Calculated properties

Compound; Space group; Case; Functional; Remark; Result; experiment
MoSc5N6; C2/m; (010) surface, 14.0 Å film; HSE12s; doubtful: it includes the strain energy of another functional's geometry; surface energy σ 2.64 J m-2; -
GaInScN3; Cm; -; r2SCAN+D3(BJ)-ATM; -; "calculated maximum bandgap in the neighbourhood of the Fermi energy 1.774 eV; calculated gap between the highest occupied and lowest unoccupied levels 1.774 eV"; -
Ag4Cu5; P-1; (001) surface, 11.6 Å film; GGA-PBEsol; -; work function Φ 4.25 eV; -
Ga2Rh2Sr; P4/nmm; (100) surface, 4.3 Å film; r²SCAN; -; surface energy σ 1.12 J m-2; -
NaAlSnPbO6; R3; -; DSH; -; calculated band-gap energy 2.81 eV; -
A15 SnTa3; -; germanium on the tin site, 1 in 8; TM; doubtful: it includes the strain energy of another functional's geometry; substitution energy E_sub -0.26 eV; -
ScY3O6; R-3; arsenic on the scandium site (site 1 of 2), 1 in 4; HSE; -; "calculated maximum bandgap in the neighbourhood of the Fermi energy 4.165 eV; calculated gap between the highest occupied and lowest unoccupied levels 4.165 eV"; -
AlIn2N2As; P3m1; neutral indium vacancy (4-fold site), 24-atom cell, from the pure elements; OFR2; doubtful: it includes the strain energy of another functional's geometry; E_form 5.22 eV; -
InLa3O3; C2/m; neutral carbon interstitial, 28-atom cell, from the pure elements; rev-vdW-DF2; doubtful: it includes the strain energy of another functional's geometry; E_form 1.50 eV; -
SnSi3CGe3; Pmm2; -; r2SCAN+D3(BJ); -; DOS within ~0.4 eV of E_F 0.123 states/eV per atom; -
Cu4Ni3Hf2; C2/m; -; r²SCAN; -; "cell parameter a 4.736 angstrom; unit-cell edge length b 8.166 angstrom; cell length c 6.287 angstrom"; -
AlGaAsSb; Cm; zinc on the gallium site (site 1 of 3), 1 in 9; r²SCAN; doubtful; substitution energy E_sub 0.47 eV; -
Mg5Zn; P4/mmm; (110) surface, 11.2 Å film; rev-vdW-DF2; -; DOS within ~0.2 eV of E_F 0.498 states/eV per atom; -
HfSSe; C2/m; -; rVV10; -; hole conductivity effective mass (directional harmonic mean) 0.370 m_0; -
MnScF5; C2/c; neutral fluorine vacancy (site 1 of 3), 28-atom cell; HSE; -; "calculated maximum bandgap in the neighbourhood of the Fermi energy 2.246 eV; calculated gap between the highest occupied and lowest unoccupied levels 2.246 eV; cell spin magnetic moment 19 μ_B; largest atomic spin magnetic moment 4.379 μ_B"; -
FeCa4O5; I4/m; (100) surface, 3.7 Å film; GGA-PBEsol; -; electron affinity (EA) 2.30 eV; -
In8Sr; I4/mmm; -; MS-PBEl; -; DOS within ~0.4 eV of E_F 0.432 states/eV per atom; -
Ta2O5 (tantalum pentoxide); Pmmn; indium on the tantalum site, 25% In; HSE; doubtful: the moment doesn't fit the electron count, so bands are partly filled on this k-mesh; "calculated maximum bandgap in the neighbourhood of the Fermi energy 1.599 eV; calculated gap between the highest occupied and lowest unoccupied levels 0.000 eV; cell spin magnetic moment 1.875 μ_B; largest atomic spin magnetic moment 0.751 μ_B"; undoped Ta2O5 (phase not stated): band gap = 4.0 eV
Ni7Ti; Fm-3m; -; HSE; -; "DOS within ~0.4 eV of E_F 0.436 states/eV per atom; spin polarization near the Fermi level -36.85 %; largest atomic spin magnetic moment 1.283 μ_B"; -
Bi4SnSc5; I4/m; -; PET-MAD-S 1.6 (machine-learned potential); -; "isotropic shear modulus μ (Hill approximation) 17.74 GPa; E_Hill 48.42 GPa; stiffness matrix element C11 113.0 GPa; stiffness matrix element C12 42.83 GPa; stiffness matrix element C13 23.02 GPa; stiffness matrix element C33 132.9 GPa"; -
LaSrNaF6; P3; oxygen on the fluorine site (next to 8 F, 1 La, 1 Na and 2 Sr), 16.7% O; BEEF-vdW; -; "cell spin magnetic moment 1 μ_B; largest atomic spin magnetic moment 0.724 μ_B"; -
Ga2ZnTi5; I4/mmm; -; HSE; -; DOS within ~0.2 eV of E_F 0.593 states/eV per atom; -
In4RhIr3; I4/mmm; (100) surface, 9.1 Å film; HSE; -; work function Φ 4.81 eV; -
YC3O6H3; R3m; neutral hydrogen vacancy, 26-atom cell, from the pure elements; r2SCAN+D3(BJ); -; E_form 2.00 eV; -
ordered Hf0.6Ti0.4Se2; C2/m; -; HSE06+D3; -; calculated smallest direct gap 0.766 eV; -
MnAu4Ag; P4/mmm; (101) surface, 6.3 Å film; PBEsol+DMFT; not the ground state; calculated band-gap energy 0.00 eV; -
Sb2STe2; P2/m; 2D sheet, 1 layer; r2SCAN+D3(BJ); -; IP 5.25 eV; -
BeGeN2; Pna2_1; (010) surface, 5.9 Å film; HSE; -; surface energy σ 2.06 J m-2; -
SnY8Sb3Te4; R-3m; -; r2SCAN+rVV10; -; DOS within ~0.4 eV of E_F 0.341 states/eV per atom; -
RhLaSb2; P4/nmm; (101) surface, 12.0 Å film; GGA-PBEsol; -; work function Φ 4.13 eV; -
InBa2O3F; P4/nmm; (100) surface, 8.3 Å film; r²SCAN; -; "avg. NN distance r_NN 2.298 angstrom; extent of the slab's atomic coordinates along the surface normal 6.603 angstrom; shortest nearest-neighbor distance 2.060 angstrom"; -
ZnFrI3; Cmc2_1; -; PET-MAD-S 1.6+D3(BJ) (machine-learned potential); -; B_0 11 GPa; -